DFT results

r2SCAN+U predicts that FeBa2O4 (011) (P21/c) (top layer O, then BaO2, from the bulk band edges) has an electron affinity of 3.16 eV.
r2SCAN predicts that 2H-silicon carbide (10-10) (top layer SiC, then SiC, from the bulk band edges) has an electron affinity of 3.16 eV. Measurements on SiC (6H, P63mc) find an electron affinity of 3.7 eV (300 K).
HSE06 gives In3Rb2 (101) (I4/mmm) (top layer Rb, then In, from the bulk band edges) an electron affinity of 1.79 eV.
r2SCAN+rVV10 predicts that Ge4SiS6 (100) (Cc) (top layer S, then Ge, from the bulk band edges) has an electron affinity of 3.99 eV.
r2SCAN+rVV10 predicts that Sn2Sr5P6 (010) (Pbam) (top layer Sr, then P, from the bulk band edges) has an electron affinity of 1.68 eV.
r2SCAN+rVV10 predicts that a (101)-oriented surface of calcium gluconate (C12H22CaO14) (C2) (top layer H (out of HO2), then O, H, 2 H, 2 O (out of HO2) and H, from the bulk band edges) has an electron affinity of 1.56 eV.
HSE06 gives IrCoCa3O6 (01-12) (R-3c) (top layer O, then Ca, from the bulk band edges) an electron affinity of 4.02 eV.
HSE06 predicts that ordered ZnSnSb1.5As0.5 (100) (C2) (top layer half a layer of Sb, then ZnSn, from the bulk band edges) has an electron affinity of 4.34 eV.
HSE06 gives VCrCa2O7 (20-1) (Cm) (top layer O, then 2 O, from the bulk band edges) an electron affinity of 4.61 eV.
HSE06 gives the (10-1) surface of CuPt2S4 (P2/m) (ending in Cu over 2 S, from the bulk band edges) an electron affinity of 5.21 eV.
r2SCAN gives a (100)-oriented surface of copper bismuth oxide (Bi2CuO4) (I4cm) (top layer half a layer of Cu, then O, from the bulk band edges) an electron affinity of 3.63 eV.
r2SCAN+rVV10 gives the (01-12) surface of C12H24INaO6 (R-3) (ending in H over H, H (out of HC), HC2O (out of H2C2O), O, H, HC (out of H3C) and H, from the bulk band edges) an electron affinity of 0.07 eV.
HSE06 gives BaGe2F6 (110) (C2/c) (top layer half a layer of F, then GeF, from the bulk band edges) an electron affinity of 1.27 eV.
HSE06 gives TaBiBa2O6 (111) (C2/m) (top layer O, then O and O, from the bulk band edges) an electron affinity of 1.80 eV.
HSE06 predicts that SnO5S (110) (C2/c) (top layer O, then OS, from the bulk band edges) has an electron affinity of 5.88 eV.
r2SCAN gives ordered Ga0.25Al1.75O3 (10-11) (R-3) (top layer 4 O, then 4 Al, from the bulk band edges) an electron affinity of 0.93 eV.
r2SCAN predicts that a (110)-oriented surface of thorium titanate (ThTi2O6) (C2/c) (top layer O, then O and Ti, from the bulk band edges) has an electron affinity of 4.21 eV.
HSE06 gives MoLa2CaO6 (001) (P21/c) (top layer 2 O, then CaMo, from the bulk band edges) an electron affinity of 1.84 eV.
HSE06 gives the (10-4) surface of In4Sn3O12 (P1) (ending in O over 4 O, from the bulk band edges) an electron affinity of 5.13 eV.
r2SCAN predicts that ordered AgTe0.5S1.5 (010) (Cc) (top layer S, then Ag, from the bulk band edges) has an electron affinity of 4.49 eV.
HSE06 predicts that RuP3 (001) (P-1) (top layer P, then Ru, from the bulk band edges) has an electron affinity of 3.96 eV.
HSE06 gives zinc silicate-III (210) (top layer O, then Zn and O, from the bulk band edges) an electron affinity of 3.87 eV.
HSE06 gives LaB2O4Cl (010) (P-1) (top layer Cl, then La, O and O, from the bulk band edges) an electron affinity of 1.61 eV.
r2SCAN gives the (20-1) surface of ZnSiAsP (Cc) (ending in SiAs over ZnP, from the bulk band edges) an electron affinity of 4.00 eV.
HSE06 gives Ba2H3Br (10-10) (P-3m1) (top layer half a layer of HBr, then BaH, from the bulk band edges) an electron affinity of 1.64 eV.
r2SCAN+rVV10 gives In2Se5 (11-2) (C2/m) (top layer Se, then In, from the bulk band edges) an electron affinity of 4.45 eV.
r2SCAN predicts that ZnCu2SiTeSe3 (110) (Cm) (top layer half a layer of Zn, then Se, from the bulk band edges) has an electron affinity of 4.46 eV.
HSE06 predicts that AgYTeS (10-11) (R-3m) (top layer Te, then Ag, from the bulk band edges) has an electron affinity of 3.52 eV.
HSE06 gives the (11-20) surface of Ca3Ir(CN)3 (P63/m) (ending in N (out of CN) over Ca (out of CaC), N, C (out of CaC), Ca, C (out of CN) and CaN, from the bulk band edges) an electron affinity of 2.06 eV.
r2SCAN predicts that FeCuSr2O3S (001) (P4/nmm) (top layer half a layer of Cu, then S, from the bulk band edges) has an electron affinity of 4.04 eV.
HSE06 predicts that a (011)-oriented surface of CBTSe (BaCu2SnSe4) (Ama2) (top layer Se, then Ba2Se2, from the bulk band edges) has an electron affinity of 3.22 eV.
r2SCAN gives double perovskite TaInSr2O6 (001) (top layer 2 O, then InTa, from the bulk band edges) an electron affinity of 1.52 eV.